Computed values

[rev-vdW-DF2] Pb₂Si₃C₃Sn₂ (space group R3m), on the lattice of Ge2Si3C3Sn2: nearest-neighbor distance averaged over all atoms = 2.109 Å, d_avg (Pb site to first-shell neighbours) = 2.769 Å
[GW (G₀W₀@PBE)] rock-salt barium monotelluride (space group Fm3̄m), +2.4% uniaxial strain along [001], other dimensions held: calculated band gap E_g = 2.7 eV
[LDA] Br₂Cl₃F₃ (space group Cm), -3.6% uniaxial strain along [010] (remark: doubtful: it relaxed to a cell whose proportions differ from the given one's by over 8%): directionally averaged hole effective mass (harmonic mean) = 2.483 m_0, strain energy E_s = 2.232 meV atom⁻¹, longitudinal stress in uniaxial tension (+) or compression (−) = -1.077 GPa
[r2SCAN+SOC] 6H-GeC (space group P63mc), started as P63mc (form 1): V/N = 12 Å3/atom
[PBEsol] B2 IrAl (space group Pm3̄m): V/N = 13 Å3/atom
[WC] Ti₃Ta₃Al₂C₄ (space group P3̄m1), -1.2% biaxial strain in the (0001) plane: mean density of states in a window of roughly ±0.4 eV centred on E_F = 0.283 states/eV per atom
[LAK] GeSi₃C₃Sn (space group Cm), -0.5% biaxial strain in the (100) plane: mean density of states in a window of roughly ±0.2 eV centred on E_F = 0.050 states/eV per atom
[PBEsol] CdHgS2 (space group P3m1), -2% uniaxial strain along [0001]: V/N = 25 Å3/atom